Calculated properties

crystal; case; method; remark; result
amorphous indium gallium zinc oxide with an atomic ratio of In:Ga:Zn = 4:1:1; "O atom (bonded to 2 In and 2 Zn; 2.94 Å from the defect) at an O vacancy holding one H (charge -1; as H on metal; the missing O was bonded to 3 In and 1 Ga; nearest metals In at 1.6 Å, In at 1.7 Å, In at 2.5 Å, In at 3.3 Å and In at 3.4 Å)"; HSE06 on r2SCAN geometries; "such values missed their lab check; a learned potential made the glass; it may ionize in a larger cell; metals trap two of the electrons, and in HSE06 such forms are almost never as stable as charge +1"; ¹⁷O QCC (C_Q) -2.01 MHz
amorphous In-Zn-O with In:Zn = 1:3; "O atom (bonded to 1 In and 4 Zn; 2.91 Å from the defect) at an O vacancy holding two H (charge +2; as one H on metal and a hydroxyl; the missing O was bonded to 1 In and 3 Zn; nearest metals Zn at 2.0 Å, Zn at 2.3 Å, Zn at 2.4 Å, In at 2.4 Å and Zn at 3.2 Å)"; r²SCAN; "such values missed their lab check; a learned potential made the glass"; "¹⁷O QCC (C_Q) 1.66 MHz; EFG tensor asymmetry 0.76"
a-InGaZnO4 (cooling rate 270 K/ps); O atom (bonded to 2 In and 2 Zn at 1.94 to 2.18 Å), defect-free, quenched sample 6; HSE06 on r2SCAN geometries; "such values missed their lab check; a learned potential made the glass"; ¹⁷O QCC (C_Q) 2.54 MHz
amorphous indium gallium zinc oxide with an atomic ratio of In:Ga:Zn = 10:1:1; "O atom (bonded to 2 In and 1 Zn; 3.42 Å from the defect) at an O vacancy (charge 0; the missing O was bonded to 3 In; nearest metals In at 1.4 Å, In at 2.1 Å, In at 2.2 Å, In at 3.2 Å and In at 3.6 Å)"; LAK on r2SCAN geometries; "such values missed their lab check; a learned potential made the glass"; ¹⁷O QCC (C_Q) 3.84 MHz